Calculations on YNiPt2 (space group #123) with DFT (r2SCAN) yield a d ln μ/d ln V of the magnetic moment μ of 1.25 and a bulk modulus B of 166 GPa.

Calculations on CrRu3 (space group #44) with DFT (r2SCAN) yield a d ln μ/d ln V of the magnetic moment μ of 2.62 and a bulk modulus B of 263 GPa.

Calculations on Zr3FeRh2 (space group #123) with DFT (r2SCAN) yield a d ln μ/d ln V of the magnetic moment μ of 2.42 and a bulk modulus B of 155 GPa.

Calculations on CoPt5 (space group C2/m) with DFT (r2SCAN) yield a d ln μ/d ln V of the magnetic moment μ of 0.45 and a bulk modulus B of 249 GPa.

With DFT (r2SCAN), we obtain for La4Re6O19 (space group #197) a d ln μ/d ln V of the magnetic moment μ of 3.64 and a bulk modulus B of 133 GPa.

Calculations on CuZnAs2O7 (space group #14) with DFT (r2SCAN) yield a d ln μ/d ln V of the magnetic moment μ of 0.09 and a bulk modulus B of 95.1 GPa.

With DFT (r2SCAN), we obtain for CoRhGe2 (space group #26) a d ln μ/d ln V of the magnetic moment μ of 2.43 and a bulk modulus B of 154 GPa.

With DFT (r2SCAN), we obtain for Y4CoZn (space group #15) a d ln μ/d ln V of the magnetic moment μ of 1.17 and a bulk modulus B of 49.1 GPa.

Calculations on CeAsS (space group #62) with DFT (r2SCAN) yield a d ln μ/d ln V of the magnetic moment μ of 0.74 and a bulk modulus B of 68.1 GPa.

With DFT (r2SCAN), we obtain for CrNi8 (space group I4/mmm) a d ln μ/d ln V of the magnetic moment μ of 1.80 and a bulk modulus B of 198 GPa.

With r²SCAN+rVV10, we obtain for Sr4MnAs4 (space group #137) a d ln μ/d ln V of the magnetic moment μ of 0.66 and a bulk modulus B of 46.3 GPa.

With DFT (r2SCAN), we obtain for MnNi6Ga (space group #123) a d ln μ/d ln V of the magnetic moment μ of 0.85 and a bulk modulus B of 192 GPa.

With r²SCAN+rVV10, we obtain for Y4Bi2Sb (space group #122) a d ln μ/d ln V of the magnetic moment μ of 1.04 and a bulk modulus B of 65.1 GPa.

Calculations on SmMn6Ge6 (space group #191) with DFT (r2SCAN) (remark: 4f moments left out) yield a d ln μ/d ln V of the magnetic moment μ of 1.10 and a bulk modulus B of 126 GPa.

Calculations on Fe2RhAu (space group P4/mmm) with DFT (r2SCAN) yield a d ln μ/d ln V of the magnetic moment μ of 0.36 and a bulk modulus B of 188 GPa.

With DFT (r2SCAN), we obtain for RhSnIrO6 (space group #102) a d ln μ/d ln V of the magnetic moment μ of 1.09 and a bulk modulus B of 240 GPa.